VMn₂Si (space group F4̄3m) by rMS-RPBEl (remark: doubtful: it includes the strain energy of another functional's geometry) => formation enthalpy -0.23 eV atom⁻¹
In₂Ru (space group P4/mmm) by RPA@r2SCAN => formation enthalpy -0.12 eV atom⁻¹
HfTiInGa (space group P4mm) by r²SCAN => formation enthalpy -0.37 eV atom⁻¹
Ge₂AsP (space group Amm2), 3 + 3 superlattice by r²SCAN => formation enthalpy 0.09 eV atom⁻¹
KNaNb2O6 (space group P4/mmm), 1 + 1 superlattice by SevenNet-0 (machine-learned potential) => formation enthalpy -2.45 eV atom⁻¹
Pd₃Zn (space group P6₃/mmc) by GGA-PBEsol => formation enthalpy -0.30 eV atom⁻¹
Co₂TiAsP (space group P3m1), 3 + 3 superlattice by mBEEF (remark: doubtful: it includes the strain energy of another functional's geometry) => formation enthalpy -0.61 eV atom⁻¹
GaAlMgSe₄ (space group P222), 3 + 3 superlattice by SCAN (remark: doubtful: it includes the strain energy of another functional's geometry) => formation enthalpy -0.99 eV atom⁻¹
CdAgScP₂ (space group P3m1) by BEEF-vdW => formation enthalpy -0.49 eV atom⁻¹
AgRu₄MoNbTi (space group P4mm), 2 + 2 superlattice by PET-MAD-S 1.6 (machine-learned potential) => formation enthalpy -0.17 eV atom⁻¹
Al₂PtIr (space group Fm3̄m), 1 + 1 superlattice by HSE => formation enthalpy -1.04 eV atom⁻¹
C15 TiCo2 (space group Fd-3m) by r²SCAN => formation enthalpy -0.15 eV atom⁻¹
RbHSO3 (space group P-1) by GGA-PBEsol => formation enthalpy -1.49 eV atom⁻¹
HfFeZn2Ag2 (space group P-4m2), 2 + 2 superlattice by GGA-PBEsol => formation enthalpy 0.12 eV atom⁻¹
TiZrLa₂SiGe (space group P222), 2 + 2 superlattice by GGA-PBEsol => formation enthalpy -0.63 eV atom⁻¹
W₃NbTa₂ (space group R3̄m) by r²SCAN => formation enthalpy 0.06 eV atom⁻¹
Mg₂C₃ (space group C2/m) by RPA@r2SCAN => formation enthalpy 0.08 eV atom⁻¹ [expt.: Mg2C3 (Pnnm): formation enthalpy 79.5 kJ/mol (298 K)]
γ′-Co₃Ti by SevenNet-l3i5 (machine-learned potential) => formation enthalpy -0.31 eV atom⁻¹
Ni₃CoSe₂S₂ (space group P4̄2m), 2 + 2 superlattice by r2SCAN+rVV10 => formation enthalpy -0.37 eV atom⁻¹
VTi₄ (space group I4/m) by PET-MAD-S 1.6 (machine-learned potential) (remark: doubtful: it relaxed to a cell whose proportions differ from the given one's by over 8%) => formation enthalpy 0.10 eV atom⁻¹
Pd₄La₂Sb₂AsP (space group P4̄m2), 1 + 1 superlattice by OFR2 (remark: doubtful: it includes the strain energy of another functional's geometry) => formation enthalpy -0.99 eV atom⁻¹
CaBaSeTe (space group P2₁/m) by r²SCAN => formation enthalpy -2.14 eV atom⁻¹
Au₃Pd₃Mg₂ (space group Pmm2), 1 + 1 superlattice by LAK (remark: doubtful: it includes the strain energy of another functional's geometry) => formation enthalpy -0.39 eV atom⁻¹
Ca₃Sr₃SeTeS₄ (space group C2), 2 + 2 superlattice by r²SCAN => formation enthalpy -2.32 eV atom⁻¹
TiZrHf₂N₂ (space group Pm), 1 + 1 superlattice by SevenNet-l3i5 (machine-learned potential) => formation enthalpy -1.23 eV atom⁻¹
InNiPtY (space group P6₃mc) by GGA-PBEsol => formation enthalpy -0.71 eV atom⁻¹
SrMgPH (space group P-6m2) by PET-OMat-S (machine-learned potential) (remark: doubtful: the cell's symmetry or starting geometry may have kept it from a lower structure) => formation enthalpy -0.78 eV atom⁻¹
Sc4CuAuZnAl (space group R-3m), 2 + 2 superlattice by GGA-PBEsol => formation enthalpy -0.47 eV atom⁻¹
Ga₄Se₄TeS (space group Imm2), 1 + 1 superlattice by LDA (remark: doubtful: it includes the strain energy of another functional's geometry) => formation enthalpy -0.51 eV atom⁻¹
Ni₂ZrSiGe (space group I4mm), 1 + 1 superlattice by WC (remark: doubtful: it includes the strain energy of another functional's geometry) => formation enthalpy -0.75 eV atom⁻¹
Au₂TiSc (space group Pmm2), 3 + 3 superlattice by GGA-PBEsol => formation enthalpy -0.61 eV atom⁻¹
AlB2-type ZrB₂ by MS2 (remark: doubtful: it includes the strain energy of another functional's geometry) => formation enthalpy -1.04 eV atom⁻¹ [expt.: formation enthalpy -78 kcal/mol, or -1.13 eV/atom (C32, 298 K)]